First-principles data

1. gas-phase reaction cyclo[CH2CH2CH2CH2CH2CH2CHCH] → cyclo[CH2CH2CH2CH2CH2CHCHCH] + H: optB88-vdW//PBE0-D3(BJ) (remark: not checked against measurements) ΔH_rxn at 298 K 333.4 kJ/mol
2. penetration of atomic hydrogen into the silicon-terminated (111) surface of NiSi2, 9.8 hydrogen adatoms per square nanometer (5 per cell), all left on the surface but the most weakly bound, which moves from its best buried site no deeper than 2.58 Å to its best site 2.58 to 5.16 Å deep: RPBE on rescaled rev-vdW-DF2 geometries (remark: not checked against measurements) overall activation barrier E_a (not ZPE-corrected) 0.44 eV
3. H_i defect in amorphous In-Ga-Zn oxide, cation ratio In:Ga:Zn = 4:1:1, electron chemical potential at the CBM, ½H2 as the reservoir: DD-PBE0 (remark: a learned potential made the glass; not checked against measurements; some of its traps are shallow in r2SCAN, and may ionise in a larger cell) formation energy standard deviation among defect sites, charge -1 0.40 eV
4. gaseous TiH2Cl, name: chlorodihydridotitanium: CCSD(T)//ωB97X-D3(BJ) (remark: not checked against measurements) vertical ionization energy 8.95 eV, adiabatic ionization energy (AIE) including structural rearrangement of the cation 7.60 eV, EA_vert 1.19 eV, AEA 1.46 eV, negative-ion vertical detachment energy 1.77 eV
5. reaction of Si(OH)F2-H with F⁻ in water that breaks the Si–H bond, 1 M etchant, 3 more waters treated explicitly, associative channel: DLPNO-CCSD(T)/CBS//B3LYP-D4 plus ωB97M-V/SMD solvation (remark: this method missed its lab check) complexation free energy at 25 °C (reactant complex minus separated reactants) 18.6 kJ/mol, Gibbs free energy of the intermediate (adduct) relative to the separated reactants at 25 °C -10.2 kJ/mol, Gibbs energy of the second transition state relative to the separated reactants (Si-O forms, Si-H breaks and 3 H transfers, 25 °C) 100.8 kJ/mol, Gibbs free energy of the product complex relative to the separated reactants at 25 °C -101.4 kJ/mol
6. CHNH2* → NH2* + CH* on Si-terminated IrSi(011) (lattice parameters b < a < c): harmonic transition-state theory on r2SCAN+rVV10//rev-vdW-DF2 (remark: the same calculation in rev-vdW-DF2 missed its lab check on barriers) log10 of the rate constant of the forward reaction in s⁻¹ at 200 °C 7.0, log10 of the rate constant of the forward reaction in s⁻¹ at 300 °C 8.1, log10 of the rate constant of the forward reaction in s⁻¹ at 400 °C 8.9, log10 of the reverse rate constant in s⁻¹ at 300 °C, per site at unit coverages 6.4
7. gas-phase dissociative ionization e⁻ + MoCpH2 → MoCpH⁺ + H + 2 e⁻: CCSD(T)//ωB97X-D3(BJ) (remark: not checked against measurements) thermodynamic threshold energy at 0 K 9.15 eV
8. gas-phase dissociative ionization e⁻ + 1-C6H12 → CH3CH2CHCH2CHCH2⁺ + H + 2 e⁻, parent molecule: 1-hexene: r2SCAN-D4//ωB97X-D3(BJ) thermodynamic threshold energy at 0 K 10.70 eV
9. OH-covered m-HfO2(001) with 7.6 nm⁻² bridge-bonded OH, etch step *Hf + *OH + HF(g) → *Hf-F + H2O(g) (HF turning OH into H2O), surface unit cell of 1.06 nm²: ωB97M-V//r2SCAN+rVV10 (remark: not checked against measurements; a better way to the gas may need less) desorption energy of the product molecule 0.56 eV
10. wurtzite-type AlN with magnesium substituted on 25% and germanium on 25% of the cation sites, relaxed lattice parameters and positions (zero stress), one Al24Mg12Ge12N48 SQS, no configurational averaging: r2SCAN+rVV10 effective coordination of Al atoms 3.9, average bond length l_av of Al 1.891 Å, effective coordination of Mg atoms 3.9, average bond length l_av of Mg 2.042 Å, effective coordination of Ge atoms 3.8, average bond length l_av of Ge 1.867 Å
11. melt-quenched amorphous InGaZnO4 (quench rate 3 K/ps), 96 O atoms, defect-free, melt-quenched sample 8: r2SCAN meta-GGA (remark: such values missed their lab check; a learned potential made the glass) overall mean magnitude of the ¹⁷O NMR quadrupolar coupling C_Q 3.33 MHz, mean absolute value of C_Q (e²qQ/h) for ¹⁷O at the 37 sites bound to 3 metal centres 4.53 MHz, mean absolute value of C_Q (e²qQ/h) for ¹⁷O at the 58 sites bound to 4 metal centres 2.55 MHz
12. an isolated pair of neutral Na and Al atoms, lowest electronic state found, relative to the separate atoms: scalar-relativistic CCSD(T) (remark: not checked against measurements) E_int at R = 2.4 Å -0.031 eV, E_int at R = 2.6 Å -0.450 eV
13. O vacancy near the interface of SiO2 on both polar faces of 4H-SiC, SiO2/4H-SiC interface #2 (C-face, (000-1)), 3.8 Å on the amorphous SiO2 side, bonded to 2 Si: HSE06 hybrid DFT (remark: one site in one model; this method missed its lab check) disproportionation energy U_eff for 2 D^q → D^(q+1) + D^(q−1), q = +1 -1.32 eV
14. gaseous PEt: ωB97M-V//PBE0-D3(BJ) ground-state multiplicity 3
15. first transition state in the aqueous cleavage of the Si-Si bond of SiF-Si under the dimer of a nine-atom cage cut from Si(100) and capped with H (a cluster model of silicon) by HF2⁻, 3 further explicit waters, etchant at 1 mol/L, associative path; at this point: Si-F forms: ωB97M-V/SMD//B3LYP-D4 Wiberg bond order (WBO) of the silicon–silicon bond to the leaving group 0.95, IAO charge on the central Si atom 0.70 e, leaving-silicon IAO charge 0.20 e, Wiberg index of the developing Si···F bond 0.15
16. Pca2₁ Hf0.5Zr0.5O2 with 6.25% Y on cation sites, compensated by vacancies on 1.56% of O sites, (111) thin film, in-plane biaxial strain -1%, one Hf15Zr15Y2O63 quasirandom supercell, homogeneous ferroelectric switching along the polar/spacer layer-exchange path: r2SCAN+rVV10 mean anion displacement relative to the cations 0.552 Å, effective anion charge averaged over the switching path -1.96 e